Calculated properties

Within BEEF-vdW on rev-vdW-DF2 geometries, an ordered monolayer of the aminosilane C15H35NOSi (O-H* + R-SiMe2(NMe2) → O-SiMe2R* + HNMe2, R = 11-hydroxyundecyl) on hydroxylated α-Al2O3(0001), with 15.3 bridging OH per nm² (2.56 molecules per nm², 2 per cell) (remark: not checked against measurements) is found to have an average reaction energy per adsorbate (uncoated surface and gas as reference, negative = favourable) of -0.70 eV.
Within optB88-vdW on rev-vdW-DF2 geometries, an ordered monolayer of the carboxylic acid C13H23F3O2 (R-COOH → RCOO* + ½ H2, R = 12,12,12-trifluorododecyl) on bare Ni(111) substrate (packing density 3.21 molecules/nm², 1 per supercell) (remark: not checked against measurements) is found to have an average reaction energy per adsorbate (uncoated surface and gas as reference, negative = favourable) of -2.30 eV.
Within r²SCAN+rVV10 on rev-vdW-DF2 geometries, an ordered monolayer of the carboxylic acid C8H8O2 (R-COOH → RCOO* + ½ H2, R = benzyl) on bare Cu(111) substrate (packing density 3.64 molecules/nm², 1 per supercell) (remark: not checked against measurements) is found to have an average reaction energy per adsorbate (uncoated surface and gas as reference, negative = favourable) of -1.24 eV and a φ (uncoated substrate) of 4.95 eV.
Within r²SCAN+rVV10 on rev-vdW-DF2 geometries, an ordered monolayer of the carboxylic acid C7H5F9O2 (R-COOH → RCOO* + H*, R = 1H,1H,2H,2H-perfluorohexyl, H* on a surface anion) on bare GaN(10-10) (2.03 molecules per nm², 1 per cell) (remark: not checked against measurements) is found to have an average reaction energy per adsorbate (uncoated surface and gas as reference, negative = favourable) of -4.38 eV.
Within optB88-vdW on rev-vdW-DF2 geometries, an ordered monolayer of the carboxylic acid C13H26O2 (R-COOH → RCOO* + ½ H2, R = dodecyl) on bare CoSi2(111), ending in a Si-Co-Si trilayer (packing density 5.47 molecules/nm², 2 per supercell) (remark: not checked against measurements; includes a rearrangement of the surface) is found to have an average reaction energy per adsorbate (uncoated surface and gas as reference, negative = favourable) of -1.61 eV.
An ordered monolayer of the carboxylic acid C19H38O2 (R-COOH → RCOO* + ½ H2, R = octadecyl) on bare Pt(111) substrate (packing density 3.75 molecules/nm², 1 per supercell) was studied in BEEF-vdW on rev-vdW-DF2 geometries (remark: not checked against measurements), where its average reaction energy per adsorbate (uncoated surface and gas as reference, negative = favourable) equals -1.00 eV and its φ (uncoated substrate) equals 5.93 eV.
Within rev-vdW-DF2, an ordered monolayer of the thiol C12H10S (R-SH → RS* + H*, R = biphenyl-4-yl, H* on a surface anion) on wurtzite ZnO, clean (101̄0) surface (packing density 2.98 molecules/nm², 1 per supercell) (remark: not checked against measurements) is found to have an average reaction energy per adsorbate (uncoated surface and gas as reference, negative = favourable) of -2.65 eV and a reaction energy per unit area relative to the uncoated surface and gas-phase molecules (negative = favorable) of -7.9 eV/nm².
An ordered monolayer of the thiol C11H24OS (R-SH → RS* + ½ H2, R = 11-hydroxyundecyl) on bare Al(111) substrate (packing density 4.15 molecules/nm², 2 per supercell) was studied in rev-vdW-DF2 (remark: not checked against measurements; a thicker slab binds a little more weakly), where its average reaction energy per adsorbate (uncoated surface and gas as reference, negative = favourable) equals -2.16 eV and its reaction energy per unit area relative to the uncoated surface and gas-phase molecules (negative = favorable) equals -9.0 eV/nm².